Calculated properties

Within revPBE, the (010) surface of Ga2Al3P4As (Cm) (7.8 Å film) (remark: doubtful: it includes the strain energy of another functional's geometry) is found to have an E_surf of 0.7 J/m^2. Within PET-OMat-S (machine-learned potential), a (100) slab of ordered AlP0.4As0.6 (Imm2, orthorhombic) (7.9 Å slab) is found to have an E_surf of 0.8 J/m^2. Within PBE, a (010) slab of Ga2AlN3 (Imm2, orthorhombic) (18.9 Å slab) (remark: doubtful: it includes the strain energy of another functional's geometry) is found to have an E_surf of 1.8 J/m^2. A (11-20) slab of Ge3SSeTe (P3m1, trigonal) (7.9 Å slab) was studied in PBEsol, where its E_surf equals 0.3 J/m^2. A (010) slab of Sc4AlInN6 (C2/m, monoclinic) (4.7 Å slab) was studied in PBEsol, where its E_surf equals 3.1 J/m^2. Within rigid-ion Morse (force field), a (100) slab of bridgmanite (MgSiO3) (4.9 Å slab) is found to have an E_surf of 1.7 J/m^2. A (100) slab of Al4BSb5 (Imm2, orthorhombic) (4.2 Å slab) was studied in PET-MAD-S 1.6+D3(BJ) (machine-learned potential), where its E_surf equals 0.7 J/m^2. A (11-20) slab of YLuO3 (P-3m1, trigonal) (5.4 Å slab) was studied in PET-OMAD-S (machine-learned potential), where its E_surf equals 1.4 J/m^2. A (010) slab of double perovskite MgLa2TiO6 (11.1 Å slab) was studied in PBE (remark: doubtful: it includes the strain energy of another functional's geometry), where its E_surf equals 1.0 J/m^2. Within PBE+D3(BJ), a (001) slab of B1 ZnO (6.4 Å slab) (remark: doubtful: it includes the strain energy of another functional's geometry) is found to have an E_surf of 0.9 J/m^2. Within optB88-vdW, a (11-20) slab of Al3PAs2 (P3m1, trigonal) (6.0 Å slab) (remark: doubtful: it includes the strain energy of another functional's geometry) is found to have an E_surf of 1.0 J/m^2. Within MACE-MPA-0 (machine-learned potential), the (11-20) surface of wurtzite ZnTe (P63mc) (6.5 Å film) is found to have an E_surf of 0.2 J/m^2. In experiments on ZnTe (F-43m), the surface energy is 0.56 J/m² ((110) face, fracture energy, fracture experiments).